{"formula": "GdZn", "sg": "No. 221", "case": "P = 4 GPa", "xc": "DFT-LDA", "magnetic moment [Bohr magnetons per atom]": 3.65, "experimental value": "GdZn (CsCl type, Pm-3m) at ambient pressure: saturation moment per atom = 3.35 μB"}